With r²SCAN, we obtain for Al_Rh at the Σ3 (112)[1-10] STGB in CsCl-type RhAl (substituting on the most open Rh site, one antisite atom per 0.87 nm²) (remark: not checked against measurements) a solute segregation energy, referenced to a substitutional site in bulk RhAl (negative values favour segregation) of -0.59 eV.